crystal	space group	functional	largest atomic spin magnetic moment [μB]
orthorhombic Gd₂Rh₂CdSn₃	Cmcm	PBE+U	6.920